[hybrid DFT (HSE06)] Ti4Ir2Ru in P-1 (remark: doubtful: it includes the strain energy of another functional's geometry): formation energy per atom = -0.93 eV per atom
[r²SCAN+rVV10] ordered Mn3Si0.5Ge0.5 in P4/mmm (remark: doubtful: the cells may be in different spin or electronic states, so their differences needn't come from the stated change): V/N = 12.4 Å³/atom
[DFT (r2SCAN)] Pb6SSe4Te in P1, neutral S-on-Pb antisite (next to 6 Se), 36-atom cell: M_tot per cell = 2 Bohr magnetons, max. atomic spin moment m_s = 0.598 Bohr magnetons
[DFT (PBEsol)] Sr2YSbO6 in P21/c, (010) surface, 11.7 Å film: E_vac − E_CBM = 3.43 eV